DFT results

Task: estimate the PBEsol ΔSCF on HSE06 geometries result for a Si atom (bonded to 4 C at 1.88 to 1.91 Å; 4.7 Å from the defect's centre; 6.4 Å into the 4H-SiC from the interface at the C face (000-1) of 4H-SiC) at interstitial H (charge +1; 4.5 Å into the 4H-SiC from the interface at the Si face (0001) of 4H-SiC) in a stack of nitrided SiO2 on the polar faces of 4H-SiC (remark: atoms' shifts narrowly missed their lab check; one small model of the interface; the frozen core made Si's shifts 12% too large in test molecules).
Answer: ΔBE(Si 2p) vs. the interior average of defect-free 4H-SiC 0.30 eV, initial-state (IS) core-level shift ΔE<sub>IS</sub> of Si 2p, with the mean binding energy inside defect-free 4H-SiC taken as zero 0.32 eV and final-state shift ΔE<sub>final</sub>(Si 2p) vs. the mean line inside defect-free 4H-SiC -0.02 eV

Q: What does r²SCAN ΔSCF on HSE06 geometries give for a Si atom (bonded to 1 F at 1.57 Å and 3 O at 1.60 Å; bonded to the added F; 3.7 Å into the amorphous SiO2 from the interface) at an O dangling bond (backed by one Si) with F in place of the O (charge 0; 3.9 Å into the amorphous SiO2 from the interface) in a stack of SiO<sub>2</sub> on (001)-oriented Si (remark: atoms' shifts narrowly missed their lab check; one small model of the interface; the frozen core made Si's shifts 12% too large in test molecules; includes this model's interface dipole)?
A: The Si 2p binding energy minus its mean over interior atoms of the silicon without the defect is 4.43 eV.

Q: What does r²SCAN ΔSCF give for substitutional Al in diamond cubic Si [Fd-3m] (charge -1, atom: Si with 3 Si at 2.34 Å and 1 Al at 2.41 Å, 2.4 Å from the defect) (remark: such values missed their lab check; one k-point can split like atoms by about 0.3 eV; the frozen core may make Si's shifts 10 to 20% too large)?
A: The E<sub>B</sub>(Si 2p) − E<sub>B</sub>(Si 2p, perfect crystal) is -0.86 eV, the initial-state component of the silicon 2p XPS chemical shift, referenced to the defect-free host is -0.86 eV and the final-state contribution to the Si 2p core-level shift relative to the perfect crystal is 0.00 eV.